Simulation summary

We ran r2SCAN shifted to the HSE06 gap with spin–orbit coupling on BiCl$_6$Y (space group C2) and found that its refractive index at long wavelengths is 1.93, its electronic permittivity is 3.73, its refractive index at 589 nm is 2.01, its birefringence at long wavelengths is 0.069, its birefringence at 589 nm is 0.079 and its Abbe number is 16.

We ran r2SCAN+rVV10 shifted to the HSE06 gap on BaK$_2$NpTe$_4$ (space group P2/m) and found that its refractive index at long wavelengths is 2.50, its electronic permittivity is 6.25, its refractive index at 589 nm is 2.62, its birefringence at long wavelengths is 0.302, its birefringence at 589 nm is 0.818 and its onset of direct absorption at 1 per μm is 1.41 eV.

When Na$_3$Sc$_2$Te$_6$Ti (space group C2/m) is calculated with r2SCAN+rVV10 shifted to the HSE06 gap, the refractive index at long wavelengths is 2.90, the electronic permittivity is 8.40, the refractive index at 589 nm is 3.44, the birefringence at long wavelengths is 0.395, the birefringence at 589 nm is 0.752 and the onset of direct absorption at 1 per μm is 1.28 eV.

We ran r2SCAN shifted to the HSE06 gap on CsF$_8$Hg$_2$Tl (space group P2/m) and found that its refractive index at long wavelengths is 1.63, its electronic permittivity is 2.66, its refractive index at 589 nm is 1.66, its birefringence at long wavelengths is 0.087, its birefringence at 589 nm is 0.091 and its Abbe number is 33.

We ran r2SCAN+rVV10 shifted to the HSE06 gap on Rb3DySc2Te6 (space group C2/m) and found that its refractive index at long wavelengths is 2.55, its electronic permittivity is 6.50, its refractive index at 589 nm is 2.94, its birefringence at long wavelengths is 0.199, its birefringence at 589 nm is 0.426 and its onset of direct absorption at 1 per μm is 2.42 eV.

When AlInMnSe$_4$ (space group I$\bar{4}$) is calculated with r2SCAN+rVV10 shifted to the HSE06 gap, the refractive index at long wavelengths is 2.43, the electronic permittivity is 5.91, the refractive index at 589 nm is 2.61, the birefringence at long wavelengths is 0.011, the birefringence at 589 nm is 0.020 and the onset of direct absorption at 1 per μm is 2.67 eV.

We ran r2SCAN+rVV10 shifted to the HSE06 gap on Cl$_5$ThTl (space group Immm) and found that its refractive index at long wavelengths is 1.70, its electronic permittivity is 2.89, its refractive index at 589 nm is 1.73, its birefringence at long wavelengths is 0.048, its birefringence at 589 nm is 0.053 and its Abbe number is 29.

We ran r2SCAN shifted to the HSE06 gap on BaF$_6$Pb (space group R$\bar{3}$m) and found that its refractive index at long wavelengths is 1.57, its electronic permittivity is 2.48, its refractive index at 589 nm is 1.59, its birefringence at long wavelengths is 0.049, its birefringence at 589 nm is 0.051 and its Abbe number is 51.

When AgBr$_6$NaSn$_2$ (space group R3) is calculated with r2SCAN+rVV10 shifted to the HSE06 gap, the refractive index at long wavelengths is 2.16, the electronic permittivity is 4.68, the refractive index at 589 nm is 2.31, the birefringence at long wavelengths is 0.027, the birefringence at 589 nm is 0.040 and the Abbe number is 10.

When hexagonal Ce$_2$O$_3$ is calculated with r2SCAN+U shifted to the HSE06 gap, the refractive index at long wavelengths is 2.07, the electronic permittivity is 4.27, the refractive index at 589 nm is 2.13, the birefringence at long wavelengths is 0.013, the birefringence at 589 nm is 0.009 and the Abbe number is 17. In the lab, Ce2O3 (P-3m1) shows a refractive index of 2.19.

We ran r2SCAN shifted to the HSE06 gap on beta-UO2(SO4) (space group P21/c, #14) and found that its refractive index at long wavelengths is 1.76, its electronic permittivity is 3.09, its refractive index at 589 nm is 1.80, its birefringence at long wavelengths is 0.074, its birefringence at 589 nm is 0.060 and its Abbe number is 26.

We ran r2SCAN+rVV10 shifted to the HSE06 gap on CeAg2NaCl8 (space group P2/m, No. 10) and found that its refractive index at long wavelengths is 3.18, its electronic permittivity is 10.1, its refractive index at 589 nm is 2.01, its birefringence at long wavelengths is 2.291, its birefringence at 589 nm is 0.027 and its onset of direct absorption at 1 per μm is 0.47 eV.